DFT results

free-standing slab model of the (101) surface of polar orthorhombic Pmn2_1 HfO2 containing 6 cation layers, indexed on a 3.4 × 5.1 × 3.8 Å cell, with 1 × (OH⁻ added on the positive face and H⁺ added on the negative face) per 26 Å² cell, faces named by its polarization as cut by HSE06 on r2SCAN+rVV10 geometries (remark: not checked against measurements; the film left that phase as it relaxed, and what it became depends on the search; sensitive to the arrangement of H; the k-mesh can miss a band edge) → ionisation potential at the positive polar surface 7.59 eV, ionization energy (IE) at the face with negative polarization charge 7.09 eV, electron affinity E_vac − EC on the side with positive bound polarization charge 2.77 eV, E_vac − E_CBM at the negative polar face 2.27 eV, computed bandgap energy (counting any surface states) 4.82 eV